elemental silicon (Si), Cr_{i}–Al_{Si} center, M_tot = 4 μ_B at q = +1, M_tot = 5 μ_B at q = 0
functional: r2SCAN meta-GGA
remark: such barriers missed their lab check, and real ones can be far lower
electron capture barrier from Marcus theory (initial charge state +1): 1.70 eV
Marcus barrier height for hole trapping at the defect with charge 0: 0.03 eV

alpha-quartz silicon(IV) oxide, H_{i}–V_{O} center, M_tot = 0 μ_B at q = +3, M_tot = 1 μ_B at q = +2
functional: HSE06 hybrid DFT
remark: one charge is never the lowest (negative U); the pair isn't bound at some charges; an unsure charge correction; other motions may carry the capture; the carrier changes its orbital on the way; such barriers missed their lab check, and real ones can be far lower
electron capture barrier from Marcus theory (initial charge state +3): 0.64 eV

c-diindium trioxide, Tc_{In} center, on In bonded to 6 O at 2.19 Å on average, magnetization 1 μB per cell at charge +3 and 2 μB per cell at charge +2
functional: DD-r2SCAN
remark: such barriers missed their lab check, and real ones can be far lower
electron capture barrier from Marcus theory (initial charge state +3): 0.49 eV

beta-gallium sesquioxide (space group C2/m), V_{Ga}–Ca_{Ga} center, Ga sites: CN = 4 to O, d_avg = 1.84 Å, and CN = 6 to O, d_avg = 2.00 Å, M = 2 μB (q = 0), 1 μB (q = -1)
functional: r2SCAN meta-GGA
remark: the same atoms are lower as another defect; the spin is unsure; the host also self-traps holes; such barriers missed their lab check, and real ones can be far lower
Marcus barrier height for hole trapping at the defect with charge -1: 0.00 eV